crystal	symmetry	system	method	remark	result
LaNiSi2 (lanthanum nickel silicide)	#63	r2SCAN structure, axes c < a < b	r2SCAN + Boltzmann transport with a constant mean free path	this method missed its lab check; so anisotropic that a polycrystal's value can lie far from the mean	weak-field ordinary Hall coefficient at 295 K with the magnetic field along the a axis 3.69 ×10⁻¹⁰ m³/C; ordinary R_H at 295 K (H ∥ b, low-field limit, negative if electron-like) 0.330 ×10⁻¹⁰ m³/C; low-field ordinary Hall coefficient R_H at 295 K for B ∥ c 1.94 ×10⁻¹⁰ m³/C; ordinary R_H at 295 K (low-field limit, directional average, negative if electron-like) 1.99 ×10⁻¹⁰ m³/C
(111) surface of iridium with 25% of its fcc hollows occupied by oxygen in a 2×2 superstructure	-	F atom (bonded to B; one of 2 alike) of intact adsorbed BF3, coverage 0.98 per nm²	PBEsol ΔSCF on r2SCAN+rVV10 geometries	not checked against measurements; a bond of the surface opens	F 1s binding energy shift relative to F bonded to B in gas-phase BF3 (work function of the adsorbate-free surface added) -4.37 eV
clean (100)-oriented TiN surface	-	Cl atom (in ClMoO2; bonded to Mo, and to Ti of the surface) of the adsorbed product of the step MoO2Cl2 → MoO2Cl* + Cl*, coverage 0.86 per nm²	RPBE ΔSCF on r2SCAN+rVV10 geometries	not checked against measurements; the product may have lower forms	Cl 2p3/2 binding energy shift relative to Cl bonded to Mo in gas-phase MoO2Cl2 (work function of the adsorbate-free surface added) -4.31 eV
Be-doped InP (F-43m, 3.1×10²⁰ cm⁻³, 1.56% of In sites substituted)	-	periodic array of neutral dopants, at the undoped r2SCAN+rVV10 lattice	r2SCAN	not checked against measurements	mean linear strain ε_lin if the fixed-cell constraint were released -0.252 %; dopant lattice expansion coefficient β = (Δa/a)/N -8.21 Å^3; calculated band gap change due to dopant-induced lattice strain alone 0.044 eV
a 5-atom Ru cluster on monolayer MoS2	-	unreacted with the surface	r2SCAN+rVV10	this method missed its lab check	energy of the heaped or upright form less the flat-lying form -1.38 eV
tetragonal P42/nmc ZrO2 with Ti substituting 6.25% of the cations	-	stress-free, one quasi-random Zr30Ti2O64 cell	HSE06 on r2SCAN+rVV10 geometries	the same calculation in r2SCAN+rVV10 missed its lab check	energy relative to the polar orthorhombic Pca2_1 phase 19.8 meV per formula unit
H at the coincidence interface between Rh(111) and bilayer graphene	-	one solute atom per 0.81 nm², matched at 13:16 surface cells, rotated by 13.9°, graphene strained by -1.6% and -1.6%	rev-vdW-DF2	not checked against measurements; an idealized interface, with no sites tried inside the graphene	segregation energy from interstitial solution in bulk rhodium to the energetically most favourable site (negative if bound) -0.75 eV
Si–N bond-breaking reaction between OH⁻ and a cluster mimicking silicon nitride (Si(NH2)2F-NHSiH3) under aqueous conditions	-	1 further explicit water, etchant at 1 mol/L, associative path	ωB97M-V/SMD//B3LYP-D4	this method missed its lab check; with so few waters the separated reactants lie too high, so the etchant seems too reactive; ωB97M-V's Si-N barriers are far below those from measured etch rates	gas-phase electronic contribution to ΔG‡ at 25 °C 104.5 kJ mol⁻¹; continuum solvation contribution to the Gibbs energy of activation at 25 °C -60.9 kJ mol⁻¹; ΔZPE‡ at 25 °C -1.3 kJ mol⁻¹; ΔH‡_thermal (25 °C, excl. ZPE) -0.5 kJ mol⁻¹; entropy term (-TΔS) of the free energy barrier at 25 °C 0.5 kJ mol⁻¹
TiAlN2 (titanium aluminum nitride)	#141	H_i center, most stable site, H taken from H2 gas	RPBE on rescaled r2SCAN geometries	not checked against measurements	solution energy without ZPE correction 2.51 eV; solution energy including r2SCAN zero-point energy 2.66 eV
amorphous silicon oxycarbide with 9% C and no H (modelled as Si42C10O64)	-	one NO molecule, at one cell's bottleneck, in a ring of 6 Si, 1 C and 5 O atoms, centred 1.6 Å from the nearest atom of the undisturbed glass, closest contact O to O 2.27 Å, at the transition state	r2SCAN+rVV10	the glass is a bond-switching model; the search can miss sites where the gas takes an electron or reacts	overall charge on the molecule by Bader partitioning -0.09 e; ratio of the molecule's spin magnetic moment to its gas-phase value 0.91; bond length of the molecule 1.166 Å; maximum displacement d_max of any glass atom 0.77 Å; strain energy E_strain of the host glass 0.90 eV
InGaZnO4	P2/m	N on O's site, with its cations ordered, on the O site with 3 In + 1 Zn neighbours at a mean 2.12 Å, net spin 0 μB at charge +5 and 1 μB at charge +4	r2SCAN	it has rearranged away from the named sites; a lower electronic state was found; an unsure charge correction; one charge would lose its carrier to a band; such values missed their lab check	ΔE_rel at q = +5, initial geometry q = +4 0.90 eV; HR factor, q = +5, starting at the q = +4 geometry 27; effective phonon energy ħΩ in charge state +5, along the +5/+4 configuration coordinate 27 meV; ΔE_rel at q = +4, initial geometry q = +5 1.38 eV; HR factor, q = +4, starting at the q = +5 geometry 41; effective phonon energy ħΩ in charge state +4, along the +5/+4 configuration coordinate 30 meV
a-Si3N4 surface bearing 4.3 NH2 groups and 4.3 NH groups per nm²	-	reaction RuO4 → RuO4* (in which the surface's Si-N bond parts) at a full inhibitor layer of trichloro(propyl)silane (bound by Si(nPr)Cl3 + H* → SiC3H7Cl2* + HCl; 2.6 per nm²), less one molecule per cell,, 1.16 nm² cell, gas at 10 Pa	transition-state theory on optB88-vdW//r2SCAN+rVV10	not checked against measurements; a structure isn't fully relaxed; from a constrained structure, not a true saddle; its edge-sharing tetrahedra may be unusually reactive; its electronic state is in doubt; one patch of a glass that a learned potential made; the slab has a lower form; with estimated vibrations	log10 of the rate constant from the adsorbed state in s⁻¹ at 250 °C -22.5